SiGe in P21/m, +1.2% biaxial strain in the (001) plane | GFN1-xTB (tight binding) | strain energy per atom 3.046 meV atom⁻¹ | average in-plane stress (tensile positive) 1.740 GPa
BaPbO3 in Imma, +1% uniaxial strain along [100], other dimensions held | DFT (r2SCAN) | strain energy per atom 0.746 meV atom⁻¹ | uniaxial stress (tension positive) 1.952 GPa